Simulation summary

Y3PtGa3 (C2/m)
functional: r²SCAN
reflectance at 450 nm: 39 %
reflectance at 550 nm: 46 %
reflectance at 633 nm: 49 %
reflectance at 650 nm: 50 %